Simulation summary

compound & symmetry & system & functional & result \\
\hline
CN & Pnnm & under biaxial strain of -4.5% in the (010) plane & r²SCAN & V/N 5.8 Å³ per atom \\
Hf$_3$TaC$_4$ & Pmmm & - & GGA-PBEsol & formation energy -0.97 eV atom⁻¹ \\